DFT results

* Zr6PtPd in I4/mmm, (100) surface, 11.7 Å film: PBEsol workfunction 3.86 eV
* MnAl2Ge in Cmcm, (001) surface, 3.9 Å film: LDA workfunction 3.82 eV
* Nb3WMo2, (001) film, about 14 Å thick ({110} on the underlying cubic axes): r2SCAN workfunction 4.61 eV
* tetragonal WNi$_3$(100) surface in I4/mmm, No. 139, 5.3-Å-thick slab: HSE06 workfunction 4.77 eV